DFT results

Cl6MgSn (P312) / r²SCAN / bulk modulus B0: 37 GPa
GeS4Sc2 (Fd-3m) / GGA-PBEsol / bulk modulus B0: 61 GPa
Pd5Ru4 (I4/mmm) / GGA-PBEsol / bulk modulus B0: 252 GPa
Ba4Se3 (R-3m) / GGA-PBEsol / bulk modulus B0: 27 GPa
SrCuTeO6 (P-31c) / SevenNet-l3i5 (machine-learned potential) / bulk modulus B0: 87 GPa
LuPt7 (Fm-3m) / PET-OMAD-S (machine-learned potential) / bulk modulus B0: 215 GPa
SiV2 (I4/mcm) / MACE-MPA-0 (machine-learned potential) / bulk modulus B0: 179 GPa
Al3As2Ga3P4 (P3m1) / HSE / bulk modulus B0: 84 GPa
As2KPb2Rb (P3m1) / PET-MAD-S 1.6 (machine-learned potential) / bulk modulus B0: 24 GPa
BaPb2Te3 (P-3m1) / LDA / bulk modulus B0: 44 GPa
magnesium metaborate (I4/m) / GGA-PBEsol / bulk modulus B0: 59 GPa
Ba2AuNiSb2 (P-6m2) / GGA-PBEsol / bulk modulus B0: 55 GPa